According to revTPSS, In2BrCl (Pm) (remark: doubtful: it includes the strain energy of another functional's geometry) has a mixing enthalpy with respect to Cmcm InBr and Cmcm InCl of 6.872 meV/atom.